When monoclinic Ba2Fe3F10 [P21/c] is calculated with HSE06, the calculated minimum direct energy gap is 3.69 eV.
We ran r²SCAN on triclinic Na2AgCuF8 [P-1] and found that its mean Bader basin volume V_Bader of Na is 8.1 Å^3, its mean Bader basin volume V_Bader of Ag is 14.8 Å^3, its mean Bader basin volume V_Bader of Cu is 8.6 Å^3 and its mean Bader basin volume V_Bader of F is 15.6 Å^3.
When orthorhombic La3YIn2 [Pmc21] is calculated with r²SCAN, the elastic stiffness constant C44 is 10.0 GPa, the elastic stiffness constant C55 is 30.3 GPa and the elastic stiffness constant C66 is 26.6 GPa.
When monoclinic BaSnSiS4 [P21/m] is calculated with r²SCAN+rVV10, the E above hull is 21 meV/atom, the energy of cohesion is 4.52 eV atom⁻¹, the crystal density is 3.92 g/cm3 and the SOC-corrected formation energy is -1.256 eV atom⁻¹.
When monoclinic CuNiGe2O6 [C2/c] is calculated with r²SCAN+U, the hole eff. mass (2° from [10−1]) is 4.6 m0 and the b-axis hole effective mass is 15 m0.
We ran r²SCAN on orthorhombic Cu2ZnAl [Pmm2] and found that its volume-specific absorption cross-section σ_abs/V of a small sphere in H₂O (400–700 nm) is 12 μm²/μm³ and its volume-specific absorption cross-section σ_abs/V of a small sphere in H₂O (700–1350 nm) is 5.4 μm²/μm³.
When Nb5Sn [Cmmm] is calculated with r²SCAN, the E_f is -0.1 eV atom⁻¹.
When monoclinic SiBrCl [Cc] is calculated with r²SCAN+rVV10, the mean Bader charge on silicon atoms is 1.43 e, the mean Bader charge on bromine atoms is -0.67 e and the mean Bader charge on chlorine atoms is -0.76 e.